HSE06 + spin-orbit coupling run on Sr6YAl(BO3)6 [R-3, rhombohedral], free carriers (electrons) finished: peak τ-scaled power factor σS²/τ at 300 K = 2.9 ×10¹⁰ W/(m K² s), peak τ-scaled power factor σS²/τ at 600 K = 7.9 ×10¹⁰ W/(m K² s), peak τ-scaled power factor σS²/τ at 900 K = 14 ×10¹⁰ W/(m K² s)
HSE06 + spin-orbit coupling run on CoAsO4 [I4_1md, tetragonal], free carriers (electrons) finished: maximum S²σ/τ at 300 K for abs(S) ≥ 100 μV/K = 2.8 ×10¹⁰ W/(m K² s)
HSE06 + spin-orbit coupling run on SrHfGeO5 [C2/c, monoclinic], free carriers (electrons) finished: peak τ-scaled power factor σS²/τ at 300 K = 2.7 ×10¹⁰ W/(m K² s), peak τ-scaled power factor σS²/τ at 600 K = 7.5 ×10¹⁰ W/(m K² s), peak τ-scaled power factor σS²/τ at 900 K = 13 ×10¹⁰ W/(m K² s)
r²SCAN + spin-orbit coupling run on InGaAsP [R3m], holes (remark: The undoped crystal's own electrons and holes change the coefficient by 10 μV/K or more up to 10¹⁸ per cm³ at 600 K and up to 10¹⁹ at 900 K, and the second set's often at heavier doping and lower temperature too. Those values, of which some even have their sign reversed, hang on the gap, and on giving electrons and holes the same relaxation time. r2SCAN usually makes a gap too narrow. HSE06 gives these bands a gap of 0.61 eV) finished: maximum S²σ/τ at 300 K for abs(S) ≥ 100 μV/K = 4.3 ×10¹⁰ W/(m K² s)